{"formula": "zirconium orthogermanate", "sg": "P4/nbm", "xc": "DFT (PBEsol)", "shear modulus (Hill average) [GPa]": 76.34, "Young's modulus (Hill average) [GPa]": 206.5, "highest zone-centre vibration of the computed cell [cm⁻¹]": 778.4, "Poisson's ratio (Hill average)": 0.353, "longitudinal speed of sound in a polycrystal [km/s]": 7.387, "transverse speed of sound in a polycrystal [km/s]": 3.524}
{"formula": "Au₂Sc₂Ba₂TeSe₅", "sg": "Pm", "xc": "PET-MAD-S 1.6 (machine-learned potential)", "shear modulus (Hill average) [GPa]": 24.83, "Young's modulus (Hill average) [GPa]": 63.34, "highest zone-centre vibration of the computed cell [cm⁻¹]": 252.2, "Poisson's ratio (Hill average)": 0.275, "longitudinal speed of sound in a polycrystal [km/s]": 3.506, "transverse speed of sound in a polycrystal [km/s]": 1.952}
{"formula": "In₄Cu₂Au", "sg": "C2/m", "xc": "PET-MAD-S 1.6 (machine-learned potential)", "shear modulus (Hill average) [GPa]": 21.91, "Young's modulus (Hill average) [GPa]": 59.72, "Poisson's ratio (Hill average)": 0.363, "longitudinal speed of sound in a polycrystal [km/s]": 3.362, "transverse speed of sound in a polycrystal [km/s]": 1.561, "elastic Debye temperature [K]": 190.7}
{"formula": "Cd4ZnSe5", "sg": "I-4", "xc": "Stillinger-Weber (force field)", "shear modulus (Hill average) [GPa]": 31.25, "Young's modulus (Hill average) [GPa]": 79.13, "elastic constant C11 [GPa]": 94.28, "elastic constant C12 [GPa]": 35.77, "elastic constant C13 [GPa]": 39.28, "elastic constant C33 [GPa]": 89.96}
{"formula": "ordered Hf₀.₅Zr₁.₅Pd", "sg": "P4mm", "xc": "PET-MAD-S 1.6 (machine-learned potential)", "shear modulus (Hill average) [GPa]": 32.83, "Young's modulus (Hill average) [GPa]": 89.06, "elastic constant C11 [GPa]": 139.6, "elastic constant C12 [GPa]": 86.33, "elastic constant C13 [GPa]": 94.93, "elastic constant C33 [GPa]": 107.4}
{"formula": "AgIr₃Sc₄", "sg": "R-3m", "xc": "PET-OMat-S (machine-learned potential)", "shear modulus (Hill average) [GPa]": 45.06, "Young's modulus (Hill average) [GPa]": 121.7, "elastic constant C11 [GPa]": 206.0, "elastic constant C12 [GPa]": 108.7, "elastic constant C13 [GPa]": 92.25, "elastic constant C33 [GPa]": 216.9}
{"formula": "BaGdO2", "sg": "R-3m", "xc": "SevenNet-l3i5 (machine-learned potential)", "shear modulus (Hill average) [GPa]": 42.34, "Young's modulus (Hill average) [GPa]": 108.8, "elastic constant C11 [GPa]": 157.4, "elastic constant C12 [GPa]": 56.75, "elastic constant C13 [GPa]": 52.52, "elastic constant C33 [GPa]": 125.9}
{"formula": "Bi₅InAu₆", "sg": "R32", "xc": "PET-OMat-S (machine-learned potential)", "shear modulus (Hill average) [GPa]": 10.79, "Young's modulus (Hill average) [GPa]": 30.76, "highest zone-centre vibration of the computed cell [cm⁻¹]": 136.0, "energy of mixing from AuBi and AuIn in the P63/mmc structure [meV/atom]": 2.096, "Poisson's ratio (Hill average)": 0.425}
{"formula": "Sn₃SrBaO₈", "sg": "Cm", "xc": "rigid-ion Morse (force field)", "shear modulus (Hill average) [GPa]": 36.69, "Young's modulus (Hill average) [GPa]": 97.05, "highest zone-centre vibration of the computed cell [cm⁻¹]": 745.1, "Poisson's ratio (Hill average)": 0.323, "longitudinal speed of sound in a polycrystal [km/s]": 4.942, "transverse speed of sound in a polycrystal [km/s]": 2.529}
{"formula": "AuRh₂La₂", "sg": "Cmmm", "xc": "MACE-MPA-0 (machine-learned potential)", "shear modulus (Hill average) [GPa]": 21.88, "Young's modulus (Hill average) [GPa]": 59.99, "Poisson's ratio (Hill average)": 0.371, "longitudinal speed of sound in a polycrystal [km/s]": 3.326, "transverse speed of sound in a polycrystal [km/s]": 1.507, "elastic Debye temperature [K]": 176.7}
{"formula": "Zn₅Pt₆Mn", "sg": "Cmmm", "xc": "MACE-MPA-0 (machine-learned potential)", "remark": "not the ground state", "shear modulus (Hill average) [GPa]": 68.77, "Young's modulus (Hill average) [GPa]": 183.2, "Poisson's ratio (Hill average)": 0.332, "longitudinal speed of sound in a polycrystal [km/s]": 4.320, "transverse speed of sound in a polycrystal [km/s]": 2.165, "elastic Debye temperature [K]": 295.5}
{"formula": "CaSrGe₄O₁₀", "sg": "P1", "xc": "rigid-ion Morse (force field)", "remark": "doubtful", "shear modulus (Hill average) [GPa]": 50.42, "Young's modulus (Hill average) [GPa]": 134.9, "highest zone-centre vibration of the computed cell [cm⁻¹]": 917.4, "energy of mixing from CaGe2O5 and SrGe2O5 in the P-1 structure [meV/atom]": 0.155, "Poisson's ratio (Hill average)": 0.338, "longitudinal speed of sound in a polycrystal [km/s]": 6.445}
{"formula": "V₃Ta₃SiGe₂", "sg": "P-62m", "xc": "SevenNet-l3i5 (machine-learned potential)", "shear modulus (Hill average) [GPa]": 59.41, "Young's modulus (Hill average) [GPa]": 159.9, "elastic constant C11 [GPa]": 241.7, "elastic constant C12 [GPa]": 133.5, "elastic constant C13 [GPa]": 148.7, "elastic constant C33 [GPa]": 211.7}
{"formula": "Ga₂ZnS₂TeSe", "sg": "P1", "xc": "r2SCAN meta-GGA", "shear modulus (Hill average) [GPa]": 27.32, "Young's modulus (Hill average) [GPa]": 68.36, "highest zone-centre vibration of the computed cell [cm⁻¹]": 343.4, "energy of mixing from ZnGa2S2Te2 and ZnGa2S2Se2 in the P1 structure [meV/atom]": 4.948, "Poisson's ratio (Hill average)": 0.251, "longitudinal speed of sound in a polycrystal [km/s]": 4.197}
{"formula": "Sn₂PtLa₂", "sg": "C2/m", "xc": "PET-OMAD-S (machine-learned potential)", "shear modulus (Hill average) [GPa]": 26.19, "Young's modulus (Hill average) [GPa]": 70.21, "Poisson's ratio (Hill average)": 0.340, "longitudinal speed of sound in a polycrystal [km/s]": 3.478, "transverse speed of sound in a polycrystal [km/s]": 1.711, "elastic Debye temperature [K]": 192.2}
{"formula": "Fe₄YAs₂", "sg": "P4₂/mnm", "xc": "r2SCAN meta-GGA", "remark": "doubtful", "shear modulus (Hill average) [GPa]": 21.97, "Young's modulus (Hill average) [GPa]": 62.27, "elastic constant C11 [GPa]": 172.1, "elastic constant C12 [GPa]": 79.29, "elastic constant C13 [GPa]": 109.2, "elastic constant C33 [GPa]": 206.5}